{"formula": "Cu₄HfSnO₈", "sg": "P2/m", "xc": "SevenNet-l3i5 (machine-learned potential)", "remark": "without LO-TO splitting", "highest zone-center phonon [cm⁻¹]": 678}
{"formula": "CoAl₂", "sg": "P-3m1", "xc": "DFT-r2SCAN", "density of states within about 0.2 eV of the Fermi level [states/eV per atom]": 0.451, "mean Fermi velocity [10⁵ m/s]": 5.284, "spin polarisation near the Fermi level [%]": -26.69, "largest spin moment on one atom [μB]": 1.074}
{"formula": "TaNb₃Se₈", "sg": "P2/m", "xc": "SevenNet-l3i5 (machine-learned potential)", "bulk modulus [GPa]": 74}
{"formula": "ScSi₂TaO₈", "sg": "I-4", "xc": "DFT-PBE", "remark": "doubtful", "electron effective mass [electron masses]": 5.63}